{"formula": "N on O's site in amorphous Ga-Zn oxide (Ga:Zn = 2:1)", "case": "at an O site originally bonded to Ga at 1.94 Å, Zn at 1.97 Å, Zn at 1.98 Å, Ga at 2.13 Å", "xc": "r2SCAN", "remark": "a learned potential made the glass; not checked against measurements, and a related check on crystals missed; a single hole may be bound too weakly; one site in one model; includes a lasting rearrangement of the glass", "effective two-electron correlation energy (U_eff) [eV]": -0.36}
{"formula": "bare (110)-oriented tantalum surface", "case": "Ru atom (in ORu; bonded to O, and to 2 Ta of the surface) of reacted RuO4 (split into ORu (on Ta) and 3 × O (on Ta)), coverage 0.81 per nm²", "xc": "r2SCAN ΔSCF on r2SCAN+rVV10 geometries", "remark": "not checked against measurements; other products may be lower; less sure for a transition metal in a compound", "shift in Ru 3d5/2 core ionisation energy (binding energy plus adsorbate-free surface work function) relative to ruthenium attached to 4 O in RuO4 gas [eV]": -11.74, "Ru 3d5/2 binding-energy shift excluding final-state relaxation, with the pre-adsorption surface work function added (reference: Ru bonded to 4 O in gas-phase RuO4) [eV]": -7.54, "final-state (FS) term of the Ru 3d5/2 CLS (ref. Ru bound to 4 O in RuO4 gas, adsorbate-free surface WF added) [eV]": -4.20}
{"formula": "ordered PbZr0.5Ti0.5O3", "sg": "R3m", "case": "substitutional vanadium impurity at the Ti site, in the growth that favours it most, with chemical potentials relative to the elements of -3.65 eV for V and -5.26 eV for Ti", "xc": "r2SCAN with HSE06 band edges", "remark": "not checked against measurements", "ΔEf(q = +1) with the Fermi energy at the VBM [eV]": -1.35, "ΔEf(q = 0) with the Fermi energy at the VBM [eV]": 0.64, "ΔEf(q = -1) with the Fermi energy at the VBM [eV]": 3.15, "ΔEf(q = -2) with the Fermi energy at the VBM [eV]": 6.41, "formation energy for EF in the middle of the band gap [eV]": 0.59}
{"formula": "polar orthorhombic ZrO2 (space group Pca2_1) with 3.12% of the cations replaced by La and 1.56% of the anions replaced by H", "case": "stress-free, one quasi-random Zr31LaO63H cell, uniform polarization reversal through the tetragonal structure", "xc": "PBEsol", "remark": "not checked against measurements", "ΔEsw (switching barrier) [meV per formula unit]": 42.5, "energy difference between the reversed and initial states at fixed dopant positions [meV per formula unit]": 11.3, "Ps = ΔP/2 along the c axis [μC/cm²]": 51.5}
{"formula": "a free-standing (010) film of 6 cation layers cut from polar orthorhombic (Pca21) HfO2", "case": "polar axis c, with 1 × (O replaced by NH) on each face per 26 Å² cell", "xc": "one-shot HSE06 on r2SCAN+rVV10 orbitals and geometries", "remark": "not checked against measurements; the bare film is only metastable", "formation energy per NH replacing one O of the pristine slab, using NH3 and producing H2O (negative if favorable) [eV]": 1.016}
{"formula": "amorphous indium gallium oxide with an atomic In:Ga ratio of 1:1", "case": "nearest metal to an H on metal at an O vacancy holding two H (charge +2)", "xc": "LAK ΔSCF on r2SCAN geometries", "remark": "not checked against measurements; a learned potential made the glass; without the cell's charged background, about 0.2 eV higher per unit of positive charge; some sites aren't minima in HSE06", "mean shift in Ga 2p core-electron binding energy (ΔCEBE) across 7 sites where the atom is gallium, measured from that element's average in the defect-free film [eV]": 0.33, "ΔEB(Ga 2p) relative to the Ga average in the defect-free film (minimum of 7 Ga sites) [eV]": 0.11, "Ga 2p BE shift vs. the defect-free film's Ga mean (highest of 7 sites occupied by Ga) [eV]": 0.77}
{"formula": "β-Si3N4(0001) covered with NH2 (6.0 nm⁻²) and NH (6.0 nm⁻²)", "case": "those unreacted N-H bonds that were held in place (11 per cell) around the step N-MoF5* + NH3 → N-MoF4(NH2)* + HF (earlier: MoF6 binds at N-H and loses F as HF; one surface proton had also moved), 1.5 nm² cell", "xc": "finite-field PBEsol", "remark": "not checked against measurements; each bond is taken as a local mode", "summed IR stretch intensity (before the step, E ⊥ surface) [km/mol]": 129}
{"formula": "SiH2CH3–H bond-breaking step SiH3CH3* → SiH2CH3* + H* on Si-terminated TaSi2(10-12) with 7.9 CH3O nm⁻² preadsorbed", "case": "1.53 nm² cell", "xc": "harmonic transition-state theory on rev-vdW-DF2", "remark": "this method missed its lab check on clean surfaces' barriers; the layer has a lower arrangement that the search missed; the surface itself rearranges; counts from the reactant's rearranged layer; the top may be too high, as its layer is in a higher form than the reactant's; the search may have missed a lower arrangement of the layer; may include a further rebuilding of the surface; the barrier may be far too high, as the top wasn't joined to the reactant; any barrier to entering the layer is left out; no saddle, as the path falls straight to the products", "log10 of the probability of reaction per impinging gas molecule at 300 °C, provided the layer does not block it": -6.1}
{"formula": "InGaZnO4", "sg": "P2/m", "case": "substitutional Li impurity at the Zn site neighboring a substitutional N impurity at the O site, with its cations ordered, on the O site with 2 Ga + 2 Zn neighbours at a mean 2.03 Å, net spin 0 μB at charge 0 and 1 μB at charge -1, in a metastable form at charge 0", "xc": "HSE06", "remark": "one charge is never the lowest (negative U); a lower electronic state was found; such energies were too low in their lab check", "Eem^vert (e⁻ capture, initial q = 0) [eV]": 1.98, "vertical photoionization energy for hole emission from charge state 0 [eV]": 1.04}
{"formula": "gaseous Ir(allyl)2", "case": "name: bis(allyl)iridium", "xc": "G0W0@ωB97X-D3(BJ)//ωB97X-D3(BJ)", "remark": "not checked against measurements", "ionisation energy of occupied level 7, counted from the highest, degenerate levels grouped [eV]": 9.1, "ionisation energy of occupied level 8, counted from the highest, degenerate levels grouped [eV]": 9.4, "ionisation energy of occupied level 9, counted from the highest, degenerate levels grouped [eV]": 10.4, "ionisation energy of occupied level 10, counted from the highest, degenerate levels grouped [eV]": 10.5, "ionisation energy of occupied level 11, counted from the highest, degenerate levels grouped [eV]": 10.7, "ionisation energy of occupied level 12, counted from the highest, degenerate levels grouped [eV]": 12.1}
{"formula": "amorphous In-Ga-Zn-O (In:Ga:Zn = 5:1:6)", "case": "O atom (bonded to 2 In, 1 Ga and 1 Zn; to 3 In and 1 Zn without the defect; 2.38 Å from the defect) at an O vacancy holding two H (charge +2; as one H on metal and a hydroxyl; the missing O was bonded to 2 In and 1 Ga; nearest metals Ga at 1.8 Å, In at 2.3 Å, In at 2.4 Å, Zn at 3.4 Å and Zn at 3.7 Å)", "xc": "HSE06 on r2SCAN geometries", "remark": "such values missed their lab check; a learned potential made the glass", "¹⁷O C_Q [MHz]": -2.90}
{"formula": "wurtzite GaN", "sg": "P63mc", "case": "Mn on Ga's site next to interstitial H, net spin 4 μB at charge +1 and 5 μB at charge 0", "xc": "r2SCAN", "remark": "such values missed their lab check", "free-to-bound emission linewidth at 0 K (electron capture in charge state +1) [eV]": 0.44}
{"formula": "hydroxylated α-Al2O3(0001) (15.3 bridging OH/nm²)", "case": "band of the antisymmetric Al-C stretch of CH3 bonded to Al (one mode per cell) at the reacting site after the step O-SiMe3* + AlMe3 → O-AlMe2* + SiMe4 (earlier: SiMe3(NMe2) binds at O-H and loses NMe2 as HNMe2), 1.4 nm² cell", "xc": "rev-vdW-DF2", "remark": "such values missed their lab check in r2SCAN+rVV10; the product may have lower forms; less sure, as it couples to atoms that were held", "harmonic frequency [cm⁻¹]": 579}
{"formula": "N out-diffusion at the Pt(111) surface", "case": "the most weakly bound atom of an adsorbed layer of 10.6 N atoms/nm² (5 per cell), with the others left on the surface, from its most stable site up to 2.15 Å deep to that on the surface", "xc": "BEEF-vdW on rescaled rev-vdW-DF2 geometries", "remark": "not checked against measurements", "overall barrier height excluding zero-point energy [eV]": 1.29}
{"formula": "amorphous indium gallium oxide with an atomic In:Ga ratio of 1:2", "case": "Ga atom (neighbours O at 1.81, 1.86 and 1.88 Å; H at 1.58 Å; nearest metal Ga at 2.90 Å; 1.58 Å from the defect) at an O vacancy holding one H (charge 0; as H on metal; the missing O was bonded to 1 In and 2 Ga; nearest metals Ga at 1.7 Å, In at 2.1 Å, Ga at 2.4 Å, In at 3.0 Å and Ga at 3.6 Å)", "xc": "r2SCAN", "remark": "a learned potential made the glass; it may ionize in a larger cell; this form is never the stable one in HSE06", "local s spin magnetization inside the PAW sphere [electrons]": 0.006, "l = 1 projected spin population in the atom's PAW augmentation sphere [electrons]": 0.014, "spin-up minus spin-down d occupation in the atom's PAW sphere [electrons]": 0.003}
{"formula": "monoclinic (P21/c) HfO2 with Al on 3.12% of the cation sites, Y on 3.12% of the cation sites and compensating vacancies on 1.56% of the O sites", "case": "stress-free, one quasi-random Hf30AlYO63 cell", "xc": "r2SCAN", "remark": "not checked against measurements", "calculated electronic band gap (counting any defect levels) [eV]": 4.42}